Computed values

Calculations on W2AlC in P6_3/mmc (-0.75% equibiaxial strain in (10-10)) with HSE06 yield a volume per atom of 13.0 Å3/atom.
With PBEsol+D3(BJ), we obtain for CaMgAsCl in R-3m (at p = 6 GPa) a volume per atom of 20.5 Å3/atom.
With r²SCAN, we obtain for Li2PdH6 in Fm-3m a volume per atom of 8.2 Å3/atom.
With r²SCAN, we obtain for Cd3Hg2Se3Te2 in Cm a volume per atom of 31.4 Å3/atom.
Calculations on ZrMo2SiC4 in P3m1 (-0.5% equibiaxial strain in (10-10)) with HSE06 yield a volume per atom of 12.6 Å3/atom.
Calculations on Zr2Ti in I4/mmm with HSE06 yield a volume per atom of 21.0 Å3/atom.
Calculations on Zr6PtAl2 in P-62m with vdW-DF-cx yield a volume per atom of 20.5 Å3/atom.
Calculations on ZnHgAl in P4/nmm with GGA-PBEsol yield a volume per atom of 18.3 Å3/atom.
With LDA, we obtain for ZrSnO4 in I4_1md a volume per atom of 12.1 Å3/atom.
Calculations on InSnSb in P6_3mc (under uniaxial strain of -2.4% in the [0001] direction) with mBEEF yield a volume per atom of 29.0 Å3/atom.
Calculations on stannite CuMn2InSe4 (-2.25% equibiaxial strain in (001)) with GGA-PBEsol yield a volume per atom of 23.1 Å3/atom.
With GGA-PBEsol, we obtain for SrLaPt2Zn2 in P-3m1 a volume per atom of 22.3 Å3/atom.